Crystal; Symmetry; Case; Method; Result
Co4Hf8Sb3Sn; Cm; -; r²SCAN; "near-Fermi-level density of states (DOS, window half-width ≈ 0.4 eV) 0.620 states/eV per atom; enthalpy of mixing ΔH_mix from the P21/m end members Hf2CoSn and Hf2CoSb 0.229 meV/atom"
GaLaPd; P-6m2; neutral interstitial H atom (H_i), 36-atom simulation cell; HSE12s; near-Fermi-level density of states (DOS, window half-width ≈ 0.4 eV) 0.621 states/eV per atom
CuGa3Pd4Y2; C222; substitutional Li on the Pd site (LiPd) (site 2 of 3), substituted fraction x = 1/12; HSE; near-Fermi-level density of states (DOS, window half-width ≈ 0.4 eV) 0.422 states/eV per atom
WGe2 (tungsten digermanide); I4/mmm; substitutional Ag on the W site (AgW), substituted fraction x = 1/9; GGA-PBEsol; near-Fermi-level density of states (DOS, window half-width ≈ 0.4 eV) 0.248 states/eV per atom
GaSi3Sr4; Pmm2; substitutional As on the Si site (AsSi) (site 1 of 3), substituted fraction x = 1/12; GGA-PBEsol; near-Fermi-level density of states (DOS, window half-width ≈ 0.4 eV) 0.469 states/eV per atom
Si8Ti3V; C2; substitutional Al on the Si site (Al_Si) (site 5 of 6), substituted fraction x = 1/24; r²SCAN; near-Fermi-level density of states (DOS, window half-width ≈ 0.4 eV) 0.316 states/eV per atom
AlOTi3; Cmcm; neutral vacant Ti site (VTi) (15-fold site), 30-atom simulation cell; N12; near-Fermi-level density of states (DOS, window half-width ≈ 0.4 eV) 0.689 states/eV per atom
N6ScTi5; C2/m; -; r²SCAN; near-Fermi-level density of states (DOS, window half-width ≈ 0.4 eV) 0.382 states/eV per atom